First-principles data

Sc4Co2NiGa (R-3m) | r2SCAN meta-GGA | ε1 at 633 nm 4.8 | optical dielectric constant (imaginary part, 633 nm) 15
Au4InSnBi2 (Imma) | r2SCAN meta-GGA | plasma energy ħω_p 7.27 eV | square root of the mean-square Fermi velocity 10.5 ×10⁵ m/s | resistivity–mean free path product (ρλ) 10.4 ×10⁻¹⁶ Ω m² | lowest plasma frequency ωp 7.01 eV | ωp,max 7.51 eV | ρλ along the most favorable axis 9.72 ×10⁻¹⁶ Ω m²